ωB97M-V//r2SCAN+rVV10 gives the reaction Zr(PMe3)* + 4 F* → Zr vacancy + ZrF4(PMe3)(g) at a top Zr atom (originally bonded to 6 F; already out on the surface, 6.4 Å from its lattice site) on m-ZrO2(-111) fluorinated to 18.0 F per nm² (reconstructed surface, 1.33 nm² cell) (remark: not checked against measurements; a state may be metastable; the surface has many rebuilt forms, and lower ones may exist; the surface is metastable, as it has a lower form) a desorption energy of the etch product of 3.34 eV.

rev-vdW-DF2//r2SCAN+rVV10 gives the reaction Mg(CH3COO)* + F* → Mg vacancy + MgF(CH3COO)(g) at a top Mg atom (originally bonded to 5 F) on MgF2(110) (surface area of 1.58 nm² per cell) (remark: not checked against measurements) a desorption energy of the etch product of 5.39 eV.

HSE06-D3(BJ)//r2SCAN+rVV10 gives the reaction Ba(NH3)* + 2 F* → Ba vacancy + BaF2(NH3)(g) at a top Ba atom (originally bonded to 7 F) on BaF2(111) (surface area of 1.48 nm² per cell) (remark: not checked against measurements) a desorption energy of the etch product of 5.68 eV.

RPBE//r2SCAN+rVV10 gives the reaction La(OCH3)* + 2 Cl* → La vacancy + LaCl2(OCH3)(g) at a top La atom (originally bonded to 8 Cl) on LaCl3(10-10) (surface area of 1.96 nm² per cell) (remark: not checked against measurements) a desorption energy of the etch product of 2.00 eV.

r2SCAN+rVV10 gives the reaction Mn(CNCH3)* + 2 Cl* → Mn vacancy + MnCl2(CNCH3)(g) at a top Mn atom (originally bonded to 5 Cl) on MnCl2(10-14) (surface area of 1.58 nm² per cell) (remark: not checked against measurements) a desorption energy of the etch product of 2.75 eV.

ωB97M-V//r2SCAN+rVV10 gives the reaction YCl3* → YCl3(g) at the added Y atom (originally bonded to 6 F) on YF3(010) with one added YF3 unit (surface area of 1.66 nm² per cell) (remark: not checked against measurements; a state may be metastable) a desorption energy of the etch product of 2.99 eV.

HSE06-D3(BJ)//r2SCAN+rVV10 predicts that the reaction Zr(CH3)4* → Zr vacancy + Zr(CH3)4(g) at a top Zr atom (originally bonded to 6 F) on a-ZrF4 (surface area of 1.39 nm² per cell) (remark: not checked against measurements; one site of one small amorphous model) has a desorption energy of the etch product of 1.31 eV.

HSE06-D3(BJ)//r2SCAN+rVV10 predicts that the reaction GaCl3(CH3CN)2* + 3 H* (on O) → Ga vacancy holding 3 H + GaCl3(CH3CN)2(g) at a top Ga atom (originally bonded to 3 O) on clean β-Ga2O3(010) (surface area of 1.37 nm² per cell) (remark: not checked against measurements; a state may be metastable; the surface is metastable, as it has a lower form) has a desorption energy of the etch product of 3.52 eV.

r2SCAN+rVV10 gives the reaction Hf(CH3COO)4* → Hf vacancy + Hf(CH3COO)4(g) at a top Hf atom (originally bonded to 6 F) on HfF4(100) (surface area of 1.52 nm² per cell) (remark: not checked against measurements; a state may be metastable) a desorption energy of the etch product of 4.73 eV.

HSE06-D3(BJ)//r2SCAN+rVV10 predicts that the reaction Sc(tfac)* + 2 F* → Sc vacancy + ScF2(tfac)(g) (tfac = trifluoroacetylacetonate) at a top Sc atom (originally bonded to 5 F) on ScF3(100) at its fivefold site (surface area of 1.62 nm² per cell) (remark: not checked against measurements; includes a rearrangement of the surface; the vacancy's form may be peculiar to r2SCAN+rVV10) has a desorption energy of the etch product of 5.98 eV.

ωB97M-V//r2SCAN+rVV10 predicts that the reaction Al(dmae)* + 2 F* → Al vacancy + AlF2(dmae)(g) (dmae = 2-dimethylaminoethoxide) at a top Al atom (originally bonded to 6 F) on α-AlF3(01-12) at its sixfold-coordinated site (surface area of 1.92 nm² per cell) (remark: not checked against measurements) has a desorption energy of the etch product of 5.62 eV.

r2SCAN+rVV10 predicts that the reaction LaCl3(py)2* + 3 H* (on O) → La vacancy holding 3 H + LaCl3(py)2(g) (py = pyridine) at a top La atom (originally bonded to 6 O) on pristine hexagonal La2O3(0001) (surface area of 1.20 nm² per cell) (remark: not checked against measurements; a state may be metastable) has a desorption energy of the etch product of 3.66 eV.